[r2SCAN] theta-Al2O3 [C2/m], S migration by the interstitial mechanism, path: the lowest for long-range travel along one line, charge -2 (remark: not checked against measurements): lowest eigenvalue of the saddle-point elastic dipole tensor relative to the orientation-averaged ground state (positive for lattice expansion) = -15.8 eV, middle principal value of the elastic dipole difference between the transition state and the orientational average of the ground state, positive for expansion = -0.3 eV, largest principal value of the saddle-point elastic dipole tensor relative to the orientationally averaged ground-state dipole tensor (positive for lattice expansion) = 16.7 eV
[r2SCAN] rutile GeO2 [P42/mnm], Au migration by the interstitial mechanism, path: the lowest for long-range travel along one line, charge +3 (remark: not checked against measurements): lowest eigenvalue of the saddle-point elastic dipole tensor relative to the orientation-averaged ground state (positive for lattice expansion) = -26.8 eV, middle principal value of the elastic dipole difference between the transition state and the orientational average of the ground state, positive for expansion = 10.1 eV, largest principal value of the saddle-point elastic dipole tensor relative to the orientationally averaged ground-state dipole tensor (positive for lattice expansion) = 10.1 eV